Cl substituting for Ni at the Σ5 (210)[001] symmetric tilt grain boundary in fluorite NiSi2, solute replacing Ni at 1.3 Å from the GB plane, coverage of 1 atom per 1.30 nm² by r²SCAN (remark: not checked against measurements; the solute relaxes over 1 Å off that site) → segregation energy from a substitutional site in bulk NiSi2 (negative if bound) -2.45 eV